Calculations on a (100)-oriented surface of orthorhombic CoPd (Pmmn) (7.9 Å film) with DFT (LDA) (remark: doubtful: it includes the strain energy of another functional's geometry) yield a specific surface energy of 2.6 J/m2.
Calculations on the (100) surface of GeSiO4 (P-421m) (6.5 Å film) with DFT (LDA) yield a specific surface energy of 1.5 J/m2.
Measurements on ZrO2 (tetragonal, P42/nmc) find a mean surface energy of 0.9 J/m² (powder, nanostructure, surface enthalpy, nanocrystalline, area from XRD crystallite size, oxide melt solution calorimetry). With DFT-PBEsol, we obtain for a (100)-oriented surface of t-zirconium(IV) oxide (5.4 Å film) a specific surface energy of 1.8 J/m2.
With DFT-PBEsol, we obtain for a (11-20)-oriented surface of trigonal PtSTe (P3m1) (3.8 Å film) a specific surface energy of 0.6 J/m2.
Calculations on a (100)-oriented surface of tetragonal Li2LuCl5 (I4/m) (4.0 Å film) with DFT (LDA) yield a specific surface energy of 0.7 J/m2.
Calculations on a (001)-oriented surface of B20 ruthenium monosilicide (9.5 Å film) with DFT-PBE yield a specific surface energy of 2.1 J/m2.
Calculations on a (11-20)-oriented surface of rhombohedral TaSiC2 (R3m) (8.0 Å film) with DFT-r2SCAN yield a specific surface energy of 2.0 J/m2.
Calculations on a (0001)-oriented surface of hexagonal Pt2Si3 (P6_3/mmc) (18.2 Å film) with DFT-PBE yield a specific surface energy of 1.1 J/m2.
With PET-MAD-S 1.6+D3(BJ) (machine-learned potential), we obtain for a (010)-oriented surface of orthorhombic In3P2As (Imm2) (6.4 Å film) a specific surface energy of 0.9 J/m2.
With PET-OMAD-S+D3(BJ) (machine-learned potential), we obtain for a (100)-oriented surface of tetragonal Ga3PSb2 (I-4m2) (8.5 Å film) a specific surface energy of 0.8 J/m2.
Calculations on a (11-20)-oriented surface of rhombohedral Al2PAs (R3m) (3.9 Å film) with DFT-r2SCAN (remark: doubtful: it includes the strain energy of another functional's geometry) yield a specific surface energy of 0.7 J/m2.
Experiment gives HfC (phase not stated) a mean surface energy of 2.13 J/m² (1723 K, multiphase equilibrium). With PET-OMAD-S (machine-learned potential), we obtain for the (001) surface of rock-salt HfC (Fm-3m) (6.9 Å film) a specific surface energy of 1.9 J/m2.
With DFT-r2SCAN, we obtain for a (110)-oriented surface of cadmium(II) telluride (11.7 Å film) (remark: doubtful: it includes the strain energy of another functional's geometry) a specific surface energy of 0.3 J/m2.
With DFT-r2SCAN, we obtain for a (100)-oriented surface of t-hafnium(IV) oxide (8.9 Å film) (remark: doubtful: it includes the strain energy of another functional's geometry) a specific surface energy of 1.8 J/m2.
Calculations on the (0001) surface of Au2Cu (P-3m1) (6.6 Å film) with LDA (VWN) (remark: doubtful: it includes the strain energy of another functional's geometry) yield a specific surface energy of 1.0 J/m2.
Calculations on a (11-20)-oriented surface of rhombohedral TiSiC2 (R3m) (9.5 Å film) with PW91 (remark: doubtful: it includes the strain energy of another functional's geometry) yield a specific surface energy of 1.9 J/m2.